First-principles data

1. a-InGaZnO4 (cooling rate 3 K/ps), O atom (neighbours Ga at 1.81 Å (which has 4 O), Zn at 1.97 Å (5 O), In at 2.05 Å (4 O); 3.57 Å from the defect) at an O vacancy holding one H (charge 0; as H on metal; the missing O was bonded to 2 In, 1 Ga and 1 Zn; nearest metals In at 1.6 Å, Ga at 2.3 Å, Zn at 2.3 Å, In at 2.4 Å and Ga at 3.4 Å): r2SCAN (remark: not checked against measurements; a learned potential made the glass; it may ionize in a larger cell; this form is never the stable one in HSE06) isotropic ¹⁷O hyperfine coupling -53.1 MHz, principal ¹⁷O hyperfine value (smallest in size) -41.4 MHz, principal ¹⁷O hyperfine value (middle in size) -41.7 MHz, principal ¹⁷O hyperfine value (largest in size) -76.0 MHz